DFT results

a polar Pca2_1 HfO2(001) slab between the Hf faces of two HfN(111) electrodes shorted together (8 cation layers thick, rock-salt HfN strained to match the film, abrupt interfaces, single domain, polarization referenced to cubic fluorite, layers numbered from the interface the polarization points away from) was studied in r²SCAN+rVV10 (remark: not checked against measurements; the electrode is strained by up to 5.8%), where its layer-resolved density of states at E_F for cation layer 1 equals 0.11 per eV per cation, its layer-resolved density of states at E_F for cation layer 2 equals 0.0053 per eV per cation, its layer-resolved density of states at E_F for cation layer 3 equals 0.00036 per eV per cation, its layer-resolved density of states at E_F for cation layer 4 equals 4.7e-05 per eV per cation, its layer-resolved density of states at E_F for cation layer 5 equals 0.00010 per eV per cation and its layer-resolved density of states at E_F for cation layer 6 equals 0.0014 per eV per cation.
Within r²SCAN+rVV10 on r²SCAN geometries, cleavage through a sheet of Nb on Ir sites in the (111) plane of Ir (space group Fm-3m) (3.91 Nb atoms/nm² (1 per 4 primitive surface cells), charge-neutral supercell, cleaved between atomic layers 2.22 Å apart) (remark: the same calculation in r2SCAN missed its lab check) is found to have a change in relaxed cleavage energy per niobium atom (energy of segregation from the crystal to the cleaved surface, negative means embrittlement) of 0.18 eV and a relative change in relaxed work of separation with respect to the pure crystal of 1.9 %.
An O atom (bonded to 4 Zn; 3.34 Å from the defect) at an O vacancy with one H 4.2 Å away (charge -1; as H on metal; the missing O was bonded to 2 In and 2 Zn; the metals nearest to the vacant site are In at 1.6 Å, Zn at 2.0 Å, Zn at 2.5 Å, In at 3.1 Å and Zn at 3.3 Å) in amorphous In-Zn oxide (In:Zn = 1:2) was studied in r²SCAN (remark: such values missed their lab check; a learned potential made the glass; it may ionize in a larger cell; metals trap two of the electrons, and in HSE06 such forms are almost never as stable as charge +1), where its ¹⁷O quadrupole coupling C_Q (eQV_zz/h) equals -3.58 MHz and its electric-field-gradient (EFG) asymmetry η equals 0.86.
A C atom (bonded to 3 H and C; one of 9 alike) of intact adsorbed Al(tBu)3 on α-cristobalite SiO2(101) with 4.9 single silanols per nm² (coverage 0.61 per nm²) was studied in HSE06 ΔSCF on r²SCAN+rVV10 geometries (remark: not checked against measurements), where its core-level C 1s binding-energy shift (relative to C bonded to 3 H and C in gaseous Al(tBu)3, a mean over 9 such atoms) equals -0.85 eV.
The 48 Ga atoms in amorphous In-Ga-Zn-O (In:Ga:Zn = 1:4:1) (pristine, quenched model 7) was studied in HSE06 on r²SCAN geometries (remark: such values missed their lab check; a learned potential made the glass), where its site-averaged absolute value of C_Q for ⁷¹Ga (all Ga sites) equals 18.0 MHz, its average magnitude of C_Q(⁷¹Ga) for the 27 Ga atoms bonded to 4 O equals 18.9 MHz, its average magnitude of C_Q(⁷¹Ga) for the 18 Ga atoms bonded to 5 O equals 17.3 MHz and its average magnitude of C_Q(⁷¹Ga) for the 3 Ga atoms bonded to 6 O equals 13.5 MHz.
Within r²SCAN, cleavage on the (010) plane of HfO2 (space group Pca2_1) (polar orthorhombic structure, axes b < c < a, cut between atomic planes 0.71 Å apart, with O outermost on both sides) is found to have a dangling-bond density of the as-cut surface of 15.1 per nm² and a P-wave modulus perpendicular to the plane of 430 GPa.
Within HSE06, an N dangling bond (backed by two Si) with S in place of the N near the interface of nitrided SiO2 on Si(110) (0.2 Å from interface 2 on the Si side) (remark: one site in one model) is found to have a spin-only total magnetic moment of the supercell, charge state 0 of 0.00 Bohr magnetons, a nearest-neighbor distance of the S atom, to Si, charge state 0 of 2.088 Å and an IAO charge on the sulfur atom (q = 0) of -0.39 e.
Within TASK, the V_Ga-H complex near the interface of Al2O3 on GaN(0001) (in the GaN, 0.8 Å away from interface 1 with Al2O3, gallium face (0001)) (remark: one site in one model; shallow levels aren't counted; includes a wider rearrangement of the stack) is found to have a most stable defect charge state with the Fermi energy at the valence-band maximum of GaN of 4 e and a stable charge q at the GaN conduction-band edge Fermi level position of -2 e.